First-principles data

| crystal | symmetry | system | method | longest Ru–neighbour distance in the first coordination sphere [angstrom] | perpendicular strain ε⊥ along the (100) normal [%] |
|---|---|---|---|---|---|
| RbRu2Ge2 | Fddd, No. 70 | -1% biaxial strain in the (100) plane | DFT-PBE | 2.441 | 1.404 |